Sn₆S₂SeTe₃ (C2/m), (010) face, 12.9 Å thin film
functional: hybrid DFT (HSE06)
calculated E_g: 1.01 eV

ordered Ba₀.₅Ca₀.₅Pb₂ (Pnma)
functional: DFT (PBEsol)
calculated E_g: 0.00 eV